DFT results

With SCAN, we obtain for the (001) surface of GeSiO4 (P21/c) (4.7 Å film) a calculated electronic band gap of 1.94 eV.
Calculations on Ag at the Ni position (next to 2 Al, 6 Ni and 6 Si) in Al2Ni4CoSi3 (No. 38) (Ag doping level: 12.5%) with r²SCAN yield an electronic density of states near the Fermi level (within about 0.4 eV) of 0.354 states/eV per atom.
Calculations on the WZ gallium monoarsenide (10-10) surface (thickness t = 7.0 Å) with r²SCAN yield a VBM depth below vacuum of 5.20 eV. In the lab, GaAs (F-43m) shows an ionisation energy of 5.4 eV.
Calculations on GaInPAs (No. 160) with PBE+D3 yield a calculated Eg (direct) of 0.187 eV.